{"formula": "WCrB₂", "sg": "#109", "case": "(110) surface plane, 5.3 Å film", "xc": "r2SCAN meta-GGA", "nearest-neighbor distance averaged over all atoms [Å]": 1.993, "slab thickness d between the centres of the outermost atoms [Å]": 4.401, "smallest interatomic separation [Å]": 1.753}
{"formula": "ScPdCuSn", "sg": "F-43m", "case": "(110) surface, 6.8 Å film", "xc": "r2SCAN meta-GGA", "nearest-neighbor distance averaged over all atoms [Å]": 2.738, "slab thickness d between the centres of the outermost atoms [Å]": 4.740, "smallest interatomic separation [Å]": 2.701}
{"formula": "Sc₃Se", "case": "(001)-cut slab, about 8 Å thick, with Er for the outermost Sc", "xc": "DFT (PBEsol)", "nearest-neighbor distance averaged over all atoms [Å]": 2.774, "separation of the outermost nuclei along the surface normal [Å]": 8.084, "d_NN between a substituted site and the rest of the film [Å]": 2.932}
{"formula": "TiNbMo₅", "sg": "#42", "case": "(010) surface plane, 11.2 Å film", "xc": "r2SCAN meta-GGA", "nearest-neighbor distance averaged over all atoms [Å]": 2.681, "slab thickness d between the centres of the outermost atoms [Å]": 9.192, "smallest interatomic separation [Å]": 2.636}
{"formula": "La3CoAl3Sn2", "sg": "P-62m", "case": "(10-10) surface, 19.2 Å film", "xc": "r2SCAN meta-GGA", "nearest-neighbor distance averaged over all atoms [Å]": 2.798, "slab thickness d between the centres of the outermost atoms [Å]": 17.76, "smallest interatomic separation [Å]": 2.628}
{"formula": "Al₂NP", "sg": "#8", "case": "(010) surface plane, 5.2 Å film", "xc": "HSE06 hybrid DFT", "nearest-neighbor distance averaged over all atoms [Å]": 1.958, "slab thickness d between the centres of the outermost atoms [Å]": 4.205, "smallest interatomic separation [Å]": 1.792}
{"formula": "ThSi2-type yttrium disilicide", "sg": "#141", "case": "(110) surface plane, 11.1 Å film", "xc": "r2SCAN meta-GGA", "nearest-neighbor distance averaged over all atoms [Å]": 2.573, "slab thickness d between the centres of the outermost atoms [Å]": 9.959, "smallest interatomic separation [Å]": 2.357}
{"formula": "Ca₂IrPdZn", "sg": "#44", "case": "(100) surface plane, 8.3 Å film", "xc": "r2SCAN meta-GGA", "nearest-neighbor distance averaged over all atoms [Å]": 2.625, "slab thickness d between the centres of the outermost atoms [Å]": 6.332, "smallest interatomic separation [Å]": 2.428}